DFT results

With CCSD(T)//PBE0-D3(BJ), we obtain for the gas-phase reaction SiH3N(CH3)2 → SiHN(CH3)2 + H2 (remark: not checked against measurements) an enthalpy of reaction at 298 K of 145.1 kJ/mol. With rev-vdW-DF2//r²SCAN+rVV10, we obtain for the reaction MoCp2H2 → C10H11Mo* + H* (by C-H scission; MoCp2H2 = bis(cyclopentadienyl)dihydridomolybdenum) at a full inhibitor layer of butanethiol (bound by BuSH → C4H9S* + ½ H2; 5.9 per nm²) on bare Mo(110) (1.54 nm² cell) (remark: not checked against measurements; a structure isn't fully relaxed; from a constrained structure, not a true saddle; the inhibitors move aside, over an unknown barrier) a TS energy relative to separated reactants of 4.87 eV, an Ea from the adsorbed state of 5.22 eV and a change in transition-state energy due to the inhibitor (inhibited − uninhibited, most favorable site on each) of 7.63 eV. With detailed balance with unit sticking on rev-vdW-DF2, we obtain for adsorbed N2H4 on Ru(10-15) (remark: this method missed its lab check on binding energies) a log10(k_des/s⁻¹) at 200 °C of -4.1, a log10(k_des/s⁻¹) at 300 °C of -0.5 and a log10(k_des/s⁻¹) at 400 °C of 2.0. Calculations on an adlayer of OH on Si-terminated NiSi2(111) (1.15 nm² cell) with RPBE//rev-vdW-DF2 (remark: not checked against measurements; the surface itself rearranges; may be far too high, as forms that rebuild the surface were set aside) yield an integral formation energy per adsorbate at 13.0 nm⁻², H2O(g)/H2(g) references of -0.57 eV and an integral formation energy per adsorbate at 15.6 nm⁻², H2O(g)/H2(g) references of -0.44 eV.